{"formula": "La₄RuAu", "sg": "C2/c, No. 15", "xc": "PET-OMAD-S (machine-learned potential)", "energy of formation [eV/atom]": -0.50}